FeCo3B4 (Pm) was studied in PBEsol+DMFT, where its maximum dynamically screened moment of a d shell in the paramagnetic state equals 0.633 μB and its highest instantaneous on-site magnetic moment of the d electrons equals 1.800 μB.
S substituting for As in CsKAs2P (Fmmm) (1 in 12) was studied in HSE06, where its theoretical ε(lowest unoccupied) − ε(highest occupied) equals 0.506 eV, its net spin magnetization integrated over the cell equals 1 μB and its maximum atom-resolved spin moment equals 0.129 μB.
Within SevenNet-0 (machine-learned potential), Cu2CoIrS4 (Pm) is found to have a shear modulus (VRH average) of 19.34 GPa, a VRH Young's modulus of 54.28 GPa, a largest normal-mode wavenumber at the simulation cell's Brillouin-zone center of 364.6 cm⁻¹, a CuIrS2–CuCoS2 mixing energy (P21/m endmembers as reference) of 9.986 meV/atom, a Hill-averaged Poisson ratio of 0.403 and a longitudinal wave velocity of the polycrystalline aggregate of 4.460 km s⁻¹.
Within r2SCAN+rVV10, Ti substituting for Cu in MgCu2SiS4 (Pmn21) (1 in 8) (remark: doubtful: it includes the strain energy of another functional's geometry) is found to have a substitutional energy of 0.7 eV.
A two-dimensional crystal of 14H-plumbous iodide (P3m1) (layer count 1) was studied in HISS, where its E_vac − E_VBM equals 7.2 eV.
Within PBEsol, SrAg2In5 (Immm) is found to have a formation enthalpy of -0.2 eV atom⁻¹.
The (001) surface of BaAgF5 (P-1) (7.6 Å film) was studied in AM05, where its electron affinity equals 6.8 eV.
A neutral Sb-on-Mg antisite in KMg4Sb3 (P4/mmm) (32-atom cell, from the pure elements) was studied in optB86b-vdW (remark: doubtful: it includes the strain energy of another functional's geometry), where its formation energy E_f equals 1.8 eV.
Ag4In4TeSe7 (P1) was studied in MACE-MPA-0 (machine-learned potential), where its shear modulus (VRH average) equals 10.49 GPa, its VRH Young's modulus equals 28.68 GPa, its largest normal-mode wavenumber at the simulation cell's Brillouin-zone center equals 205.2 cm⁻¹, its AgInTe2–AgInSe2 mixing energy (P21 endmembers as reference) equals -0.875 meV/atom, its Hill-averaged Poisson ratio equals 0.367 and its longitudinal wave velocity of the polycrystalline aggregate equals 3.032 km s⁻¹.
Within r2SCAN, Te-site Sb in Ba2SeTe (R-3m) (1/7 substitution) is found to have a unit-cell parameter a of 4.832 Å, a c of 23.94 Å, an avg. dopant–NN distance (6 neighbors) of 3.519 Å and a change in average atomic volume of 0.242 %.
Within r2SCAN-L, As-site Pb in SrPd2SnAs (Cmme) (1/6 substitution) is found to have a density of electronic states g(E) within roughly 0.4 eV on either side of the Fermi level of 0.491 states/eV per atom.
Within HSE06, a CsCu2Cl2I(1 0 0) slab (P2_1/m) (slab thickness = 7.1 Å) is found to have an E_vac − E_VBM of 5.3 eV.
Within vdW-DF3-opt1, Zr5Pt3 (P-4m2) is found to have a density of electronic states g(E) within roughly 0.4 eV on either side of the Fermi level of 0.820 states/eV per atom.
Within HISS, the (0 0 1) surface of CrBr2 (chromous bromide) (P4_2/mnm) (slab thickness = 9.4 Å) is found to have a theoretical bandgap energy of 3.3 eV.
Within PET-MAD-S 1.6+D3(BJ) (machine-learned potential), Zr2S3Se (Pmn2_1) is found to have a volume per atom of 24 Å³ per atom.
a GaAlPAs(11-20) slab (P3m1) (slab thickness = 5.9 Å) was studied in evGW0@r2SCAN, where its theoretical bandgap energy equals 2.4 eV.